[HSE] Sr15Cu8PdO24 in C2 (remark: the magnetic order is undecided): total magnetic moment per atom = 0.04 μB per atom
[r²SCAN] URh3B in #221: total magnetic moment per atom = 0.43 μB per atom
[r²SCAN] Zr5NbC6 in C2/m: total magnetic moment per atom = 0.00 μB per atom
[GGA-PBEsol] Hf2GeN in #194: total magnetic moment per atom = 0.00 μB per atom
[HSE] Sr5Nb4O15 in P-3c1: total magnetic moment per atom = 0.00 μB per atom
[r²SCAN+rVV10] Ba2BN2Br in #166: total magnetic moment per atom = 0.00 μB per atom
[r²SCAN] ZnRu2O6 in #150: total magnetic moment per atom = 0.00 μB per atom
[r²SCAN+rVV10] BaBi2O4 in #12: total magnetic moment per atom = 0.00 μB per atom
[r²SCAN] Ba2Pd3In5 in #72: total magnetic moment per atom = 0.00 μB per atom
[r²SCAN+U+rVV10] NiSb2O6 in P42/mnm: total magnetic moment per atom = 0.00 μB per atom
[r²SCAN] BaAlBO4 in Cm: total magnetic moment per atom = 0.00 μB per atom
[OFR2] TiPdGe in #62: total magnetic moment per atom = 0.00 μB per atom
[r²SCAN] Co5Ga in #12: total magnetic moment per atom = 1.42 μB per atom
[r²SCAN] Ta4CoC2 in #164: total magnetic moment per atom = 0.00 μB per atom
[r²SCAN] CaCo2As2 in I4/mmm: total magnetic moment per atom = 0.33 μB per atom
[r²SCAN] SrPt5Si2 in #71: total magnetic moment per atom = 0.00 μB per atom
[r²SCAN] Mn3Ir in #194: total magnetic moment per atom = 1.00 μB per atom
[r²SCAN] Nb4PTe4 in #55: total magnetic moment per atom = 0.00 μB per atom
[r²SCAN] Y3O in R-3c: total magnetic moment per atom = 0.00 μB per atom
[HSEsol] NiTi4V7O28 in R3 (remark: the magnetic order is undecided): total magnetic moment per atom = 0.12 μB per atom
[r²SCAN] thiospinel CoRh2S4 in Fd-3m: total magnetic moment per atom = 0.00 μB per atom
[r²SCAN] K2ZnAlF7 in Imma: total magnetic moment per atom = 0.00 μB per atom
[r²SCAN] PrTh in #166 (remark: 4f moments left out): total magnetic moment per atom = 0.00 μB per atom
[r²SCAN+rVV10] Gd3YO6 in Ia-3: total magnetic moment per atom = 0.00 μB per atom